c-silicon, interstitial Ru atom, charge +1, spin 1/2, about D2d symmetry, nucleus: Ru with 10 Si at 2.44 to 2.77 Å, part of the defect and with the most spin by HSE06 (remark: not checked against measurements) -> CQ(¹⁰¹Ru) -81.7 MHz, asymmetry of the EFG tensor 0.00